Computed values

Q: What does DFT-r2SCAN give for Na3Pu3TaS8 (R-3m)?
A: The nearest neighbours (Ta–S) is 2.50 Å, the nearest neighbours (Pu–S) is 2.79 Å and the nearest neighbours (Na–S) is 2.88 Å.

Q: What does r2SCAN+U give for ZnNi2WO6 (R3)?
A: The elastic constant (C11) is 245 GPa, the elastic constant (C12) is 102 GPa, the elastic constant (C13) is 62.9 GPa, the elastic constant (C33) is 189 GPa, the elastic constant (C44) is 37.5 GPa and the elastic constant (C14) is 19.3 GPa.

Q: What does DFT-r2SCAN give for the protactinium iron phosphide PaFe₄P₁₂ (Im3̄, No. 204)?
A: The density is 5.88 g/cm³.

Task: estimate the DFT-r2SCAN result for TiAlSb (I4/mmm).
Answer: field gradient Vzz (Ti) -3.30 ×10²¹ V/m², field gradient's asymmetry (Ti) 0.63, quadrupole coupling size (Ti) 19.7 MHz, highest NQR line (Ti) 4.05 MHz, field gradient Vzz (Al) -1.10 ×10²¹ V/m² and field gradient's asymmetry (Al) 0.00

Q: What does DFT-r2SCAN give for intermetallic LaZnAl₃ (I4mm, No. 107)?
A: The field gradient Vzz (La) is 5.16 ×10²¹ V/m², the field gradient's asymmetry (La) is 0.00, the quadrupole coupling size (La) is 25.7 MHz, the highest NQR line (La) is 5.51 MHz, the field gradient Vzz (Zn) is 0.17 ×10²¹ V/m² and the field gradient's asymmetry (Zn) is 0.00.

Q: What does DFT-r2SCAN give for BaSn2O3 (C2/c)?
A: The gap slope with pressure is -35.3 meV/GPa, the calculated gap slope with log volume is 1.49 eV, the calculated least direct gap slope with log volume is 1.67 eV and the hydrostatic bulk modulus is 42.4 GPa.

Q: What does DFT-r2SCAN give for YMg4 (I4/m)?
A: The permittivity at 633 nm (ε1) is -6.6 and the permittivity at 633 nm (ε2) is 18.

Q: What does DFT-r2SCAN give for intermetallic Ni₂RhCu₃ (P2₁/m, No. 11)?
A: The field gradient Vzz (Rh) is 1.97 ×10²¹ V/m² and the field gradient's asymmetry (Rh) is 0.49.